| Formula | System | Theory | Electronic density of states near the Fermi level (within about 0.2 eV) [states/eV per atom] | Spin polarisation in the vicinity of the Fermi level [%] | Maximum local spin moment [μB] |
|---|---|---|---|---|---|
| Ta2Fe3Co | (10-10) film, roughly 12 angstroms thick, using the ordered phase's crystallographic axes | DFT-r2SCAN | 0.956 | 3.78 | 2.964 |